Q: What does LAK on r²SCAN geometries give for an O atom (bonded to 3 In and 1 Zn; 3.34 Å from the defect) at interstitial H (charge +1; as a hydroxyl; nearest metals Zn at 2.4 Å, In at 2.5 Å, In at 2.7 Å, In at 2.7 Å and Zn at 3.6 Å) in amorphous InGaZnO4 with a low mass density of 5.24 g cm⁻³ (remark: such values missed their lab check; a learned potential made the glass)?
A: The ¹⁷O quadrupolar coupling constant C_Q is -3.19 MHz.